DFT results

TaNbW14 (space group Cmmm) was studied in DFT (r2SCAN), where its quadrupole coupling size (Nb) equals 11.7 MHz and its highest NQR line (Nb) equals 1.88 MHz.
Within DFT (r2SCAN), Na3Ca2ZrO6 (space group C2/m) is found to have a quadrupole coupling size (Zr) of 15.1 MHz and a highest NQR line (Zr) of 4.48 MHz.